cubic perovskite UKO<sub>3</sub> by DFT-r2SCAN → formation energy of a surface O vacancy 4.68 eV
triclinic Ti<sub>2</sub>Fe<sub>4</sub>O<sub>9</sub> in P1, element: O by r2SCAN+U → formation energy of a surface O vacancy 5.46 eV